DFT results

1. Rh (metallic rhodium) in Fm-3m, randomly distributed Zn_Rh substitutional defects, 2.9 for every 100 atomic sites of the perfect crystal: DFT (PBEsol) typical distance from Zn to the nearest Zn 4.15 Å, typical distance from Zn to the nearest Rh 2.66 Å, typical distance from Rh to the nearest Rh 2.66 Å